Simulation summary

the reaction Ta(CH3O)3(NH)* → Ta(CH3O)3* + NH* on N-terminated ε-TaN(10-11); rev-vdW-DF2 (remark: the saddle has no imaginary mode on a rigid slab); d(Ta–N) at the transition state for the bond being cleaved 3.21 Å; transition-state net Bader charge of the adsorbate -0.77 e; zero-point vibrational energy correction to the forward reaction barrier -0.03 eV